According to DFT (r2SCAN), a Zn atom (bonded to 3 O; to 4 O without the defect; 2.48 Å from the defect) at an O vacancy (charge 0; the missing O was bonded to 1 Ga and 3 Zn; nearest metals Ga at 1.6 Å, Zn at 1.7 Å, Zn at 2.5 Å, Zn at 2.6 Å and Zn at 3.7 Å) in amorphous InGaZnO4 of low density (5.24 g/cm³) (remark: such values missed their lab check; a learned potential made the glass) has a nuclear quadrupole coupling constant C_Q of ⁶⁷Zn of 52.3 MHz and an asymmetry parameter of the nuclear quadrupole interaction of 0.19.